bare Ir(111) slab, surface Ir atom (bonded to 9 Ir, and to N of the adsorbate; 0.1 Å above the adsorbate-free surface's top heavy atom; one of 3 alike) beside adsorbed atomic N, adsorbed at a surface density of 0.98 × 10¹⁴ per cm² by r2SCAN+rVV10 -> smallest bond length d(Ir–Ir) 2.65 Å, longest Ir–Ir bond 2.83 Å, substrate–adsorbate bond distance d(Ir–N) 1.94 Å